Computed values

Formula; Space group; Functional; Result
BaAs₂Se₄; Cc; r2SCAN+rVV10; bulk modulus K 24 GPa
Li₂RhSi₂; R-3m; DFT-r2SCAN; "plasma energy 6.16 eV; root-mean-square Fermi velocity 8.93 ×10⁵ m/s; product of resistivity and mean free path 12.2 ×10⁻¹⁶ Ω m²; ωp,min 5.55 eV; largest principal value of ωp 6.44 eV; ρλ product along the best axis 11.2 ×10⁻¹⁶ Ω m²"